Interstitial Li in β-Ga2O3 (C2/m) (charge +1, Cs symmetry) was studied in RPBE at r2SCAN's lattice, where its smallest bond length r(Li–O) at the defect centre equals 1.734 Å.